Calculations on monoclinic AgC$_2$O$_2$ in P2$_1$/c, #14 with PBEsol yield a G$_{Hill}$ of 8.71 GPa, a Young's modulus (Voigt–Reuss–Hill average) of 23.07 GPa and a polycrystalline Poisson's ratio ν (Hill average) of 0.324.
With PET-OMAD-S (machine-learned potential), we obtain for Sc2Pt11AuIn2 in I4/mmm a G$_{Hill}$ of 76.66 GPa, a Young's modulus (Voigt–Reuss–Hill average) of 202.2 GPa, a maximum zone-centre phonon frequency ω$_{max}$ of the modelled cell of 247.0 cm^-1, a polycrystalline Poisson's ratio ν (Hill average) of 0.319, a v$_L$ (polycrystal) of 4.061 km/s and a polycrystalline transverse sound velocity of 2.094 km/s.
With r²SCAN, we obtain for Rb2CaZn2Se4 in C2/m a G$_{Hill}$ of 17.33 GPa, a Young's modulus (Voigt–Reuss–Hill average) of 43.15 GPa, a polycrystalline Poisson's ratio ν (Hill average) of 0.245, a v$_L$ (polycrystal) of 3.451 km/s, a polycrystalline transverse sound velocity of 2.006 km/s and a Debye temperature (elastic) of 217.8 K.
With PBEsol, we obtain for hexagonal K$_2$NaBi in P6$_3$/mmc, #194 a G$_{Hill}$ of 8.92 GPa, a Young's modulus (Voigt–Reuss–Hill average) of 21.97 GPa, an elastic stiffness constant C$_{11}$ of 28.73 GPa, an elastic stiffness constant C$_{12}$ of 8.85 GPa, an elastic stiffness constant C$_{13}$ of 5.79 GPa and an elastic stiffness constant C$_{33}$ of 25.17 GPa.
With MACE-MPA-0 (machine-learned potential), we obtain for tetragonal SrCrNiP$_2$ in I$\bar{4}$m2, #119 a G$_{Hill}$ of 28.19 GPa, a Young's modulus (Voigt–Reuss–Hill average) of 72.45 GPa, an elastic stiffness constant C$_{11}$ of 136.7 GPa, an elastic stiffness constant C$_{12}$ of 27.63 GPa, an elastic stiffness constant C$_{13}$ of 42.00 GPa and an elastic stiffness constant C$_{33}$ of 53.69 GPa.
Calculations on orthorhombic Ti$_5$NbZn$_6$ in Immm, #71 with MACE-MPA-0 (machine-learned potential) yield a G$_{Hill}$ of 54.70 GPa, a Young's modulus (Voigt–Reuss–Hill average) of 143.2 GPa, a polycrystalline Poisson's ratio ν (Hill average) of 0.309, a v$_L$ (polycrystal) of 5.557 km/s, a polycrystalline transverse sound velocity of 2.923 km/s and a Debye temperature (elastic) of 389.0 K.
With PET-OMat-S (machine-learned potential), we obtain for orthorhombic La$_2$Pd$_2$SiGe$_3$ in Amm2, #38 a G$_{Hill}$ of 35.48 GPa, a Young's modulus (Voigt–Reuss–Hill average) of 93.89 GPa, a maximum zone-centre phonon frequency ω$_{max}$ of the modelled cell of 329.5 cm^-1, an alloy formation enthalpy from the Cmcm parent compounds LaPdGe$_2$ and LaPdSi$_2$ of 14.08 meV/atom, a polycrystalline Poisson's ratio ν (Hill average) of 0.323 and a v$_L$ (polycrystal) of 4.327 km/s.
With PET-OMAD-S (machine-learned potential), we obtain for triclinic Pb$_4$Sn$_2$Mg$_2$Te$_7$S in P1, #1 a G$_{Hill}$ of 18.71 GPa, a Young's modulus (Voigt–Reuss–Hill average) of 48.39 GPa, a maximum zone-centre phonon frequency ω$_{max}$ of the modelled cell of 226.7 cm^-1, an alloy formation enthalpy from the C2/m parent compounds Pb$_2$SnMgTe$_4$ and Pb$_2$SnMgS$_4$ of 9.249 meV/atom, a polycrystalline Poisson's ratio ν (Hill average) of 0.293 and a v$_L$ (polycrystal) of 3.009 km/s.
Calculations on MoFe3Ir12 in P4/mmm with MACE-MPA-0 (machine-learned potential) (remark: not the ground state) yield a G$_{Hill}$ of 198.4 GPa, a Young's modulus (Voigt–Reuss–Hill average) of 492.5 GPa, an elastic stiffness constant C$_{11}$ of 528.1 GPa, an elastic stiffness constant C$_{12}$ of 212.1 GPa, an elastic stiffness constant C$_{13}$ of 213.5 GPa and an elastic stiffness constant C$_{33}$ of 517.3 GPa.
Calculations on tetragonal Al$_4$P$_2$BiAs in I$\bar{4}$, #82 with HSE06 yield a G$_{Hill}$ of 42.42 GPa, a Young's modulus (Voigt–Reuss–Hill average) of 106.6 GPa, an alloy formation enthalpy from the I$\bar{4}$2d parent compounds Al$_2$PBi and Al$_2$PAs of 24.12 meV/atom, a polycrystalline Poisson's ratio ν (Hill average) of 0.256, a v$_L$ (polycrystal) of 5.674 km/s and a polycrystalline transverse sound velocity of 3.249 km/s.
Calculations on trigonal Ga$_4$B$_2$As$_5$Sb in P3m1, #156 with PBEsol yield a G$_{Hill}$ of 45.96 GPa, a Young's modulus (Voigt–Reuss–Hill average) of 115.2 GPa, an elastic stiffness constant C$_{11}$ of 138.5 GPa, an elastic stiffness constant C$_{12}$ of 44.46 GPa and an elastic stiffness constant C$_{13}$ of 39.47 GPa.
Calculations on rhombohedral BaMgCu$_2$ in R$\bar{3}$m, #166 with SevenNet-l3i5 (machine-learned potential) yield a G$_{Hill}$ of 13.73 GPa, a Young's modulus (Voigt–Reuss–Hill average) of 37.17 GPa, an elastic stiffness constant C$_{11}$ of 75.02 GPa, an elastic stiffness constant C$_{12}$ of 45.66 GPa, an elastic stiffness constant C$_{13}$ of 23.18 GPa and an elastic stiffness constant C$_{33}$ of 58.18 GPa.
With PET-OMat-S (machine-learned potential), we obtain for Ca2Mn2CuNiAs4 in I212121 a G$_{Hill}$ of 22.74 GPa, a Young's modulus (Voigt–Reuss–Hill average) of 61.22 GPa, a maximum zone-centre phonon frequency ω$_{max}$ of the modelled cell of 277.8 cm^-1, an alloy formation enthalpy from the P$\bar{4}$m2 parent compounds Ca$_2$Cu$_3$NiAs$_4$ and Ca$_2$Mn$_3$NiAs$_4$ of -11.94 meV/atom, a polycrystalline Poisson's ratio ν (Hill average) of 0.346 and a v$_L$ (polycrystal) of 4.106 km/s.
Calculations on orthorhombic AgCu$_5$ in Amm2, #38 with EAM (force field) yield a G$_{Hill}$ of 38.28 GPa, a Young's modulus (Voigt–Reuss–Hill average) of 104.9 GPa, a polycrystalline Poisson's ratio ν (Hill average) of 0.370, a v$_L$ (polycrystal) of 4.499 km/s, a polycrystalline transverse sound velocity of 2.045 km/s and a Debye temperature (elastic) of 292.9 K.
Calculations on monoclinic Sb$_2$OSTe in C2/m, #12 with SevenNet-0+D3(BJ) (machine-learned potential) yield a G$_{Hill}$ of 10.84 GPa, a Young's modulus (Voigt–Reuss–Hill average) of 28.22 GPa, a maximum zone-centre phonon frequency ω$_{max}$ of the modelled cell of 536.0 cm^-1 and a polycrystalline Poisson's ratio ν (Hill average) of 0.302.
Calculations on tetragonal Y$_3$NbRu$_4$ in P4/mmm, #123 with PET-OMat-S (machine-learned potential) yield a G$_{Hill}$ of 55.55 GPa, a Young's modulus (Voigt–Reuss–Hill average) of 145.9 GPa, an elastic stiffness constant C$_{11}$ of 256.3 GPa, an elastic stiffness constant C$_{12}$ of 76.09 GPa, an elastic stiffness constant C$_{13}$ of 72.47 GPa and an elastic stiffness constant C$_{33}$ of 222.7 GPa.
Calculations on monoclinic Ba$_3$Al$_2$Ge$_4$ in C2/m, #12 with PET-MAD-S 1.6+D3(BJ) (machine-learned potential) yield a G$_{Hill}$ of 31.80 GPa, a Young's modulus (Voigt–Reuss–Hill average) of 77.84 GPa, a polycrystalline Poisson's ratio ν (Hill average) of 0.224, a v$_L$ (polycrystal) of 4.120 km/s, a polycrystalline transverse sound velocity of 2.458 km/s and a Debye temperature (elastic) of 271.6 K.
Calculations on rhombohedral Cs$_3$Ag$_3$As$_2$ in R$\bar{3}$m, #166 with PET-OMat-S+D3(BJ) (machine-learned potential) yield a G$_{Hill}$ of 4.77 GPa, a Young's modulus (Voigt–Reuss–Hill average) of 13.21 GPa, an elastic stiffness constant C$_{11}$ of 28.03 GPa, an elastic stiffness constant C$_{12}$ of 9.69 GPa, an elastic stiffness constant C$_{13}$ of 16.35 GPa and an elastic stiffness constant C$_{33}$ of 34.92 GPa.
Calculations on hexagonal Mg$_3$Y$_3$Ir$_2$Au in P$\bar{6}$2m, #189 with MACE-MPA-0 (machine-learned potential) yield a G$_{Hill}$ of 36.99 GPa, a Young's modulus (Voigt–Reuss–Hill average) of 96.90 GPa, an elastic stiffness constant C$_{11}$ of 125.3 GPa, an elastic stiffness constant C$_{12}$ of 56.12 GPa, an elastic stiffness constant C$_{13}$ of 70.54 GPa and an elastic stiffness constant C$_{33}$ of 120.3 GPa.
Calculations on HfZrMoZn in P4mm with MACE-MPA-0 (machine-learned potential) yield a G$_{Hill}$ of 52.96 GPa, a Young's modulus (Voigt–Reuss–Hill average) of 138.0 GPa, an elastic stiffness constant C$_{11}$ of 209.9 GPa, an elastic stiffness constant C$_{12}$ of 85.43 GPa, an elastic stiffness constant C$_{13}$ of 83.03 GPa and an elastic stiffness constant C$_{33}$ of 145.6 GPa.
Calculations on tetragonal Nb$_4$Cu$_8$AlGa$_3$ in I4/mmm, #139 with PET-OMAD-S (machine-learned potential) yield a G$_{Hill}$ of 45.30 GPa, a Young's modulus (Voigt–Reuss–Hill average) of 122.8 GPa, a maximum zone-centre phonon frequency ω$_{max}$ of the modelled cell of 310.9 cm^-1, an alloy formation enthalpy from the P4/mmm parent compounds NbCu$_2$Al and NbCu$_2$Ga of -0.289 meV/atom, a polycrystalline Poisson's ratio ν (Hill average) of 0.356 and a v$_L$ (polycrystal) of 4.889 km/s.
With MACE-MPA-0 (machine-learned potential), we obtain for tetragonal AgIn$_2$PSe$_2$ in I$\bar{4}$m2, #119 a G$_{Hill}$ of 14.31 GPa, a Young's modulus (Voigt–Reuss–Hill average) of 38.93 GPa, an elastic stiffness constant C$_{11}$ of 72.55 GPa, an elastic stiffness constant C$_{12}$ of 26.00 GPa, an elastic stiffness constant C$_{13}$ of 40.21 GPa and an elastic stiffness constant C$_{33}$ of 58.85 GPa.
With MACE-MPA-0 (machine-learned potential), we obtain for tetragonal Pt$_4$Cu in I4/m, #87 a G$_{Hill}$ of 63.50 GPa, a Young's modulus (Voigt–Reuss–Hill average) of 174.2 GPa, an elastic stiffness constant C$_{11}$ of 297.8 GPa, an elastic stiffness constant C$_{12}$ of 186.3 GPa, an elastic stiffness constant C$_{13}$ of 199.1 GPa and an elastic stiffness constant C$_{33}$ of 279.2 GPa.
Calculations on Zr4Ti4CuAg3 in Cm with PET-OMat-S (machine-learned potential) yield a G$_{Hill}$ of 41.09 GPa, a Young's modulus (Voigt–Reuss–Hill average) of 108.7 GPa, a maximum zone-centre phonon frequency ω$_{max}$ of the modelled cell of 259.0 cm^-1, an alloy formation enthalpy from the I4mm parent compounds ZrTiAg and ZrTiCu of 13.70 meV/atom, a polycrystalline Poisson's ratio ν (Hill average) of 0.323 and a v$_L$ (polycrystal) of 4.774 km/s.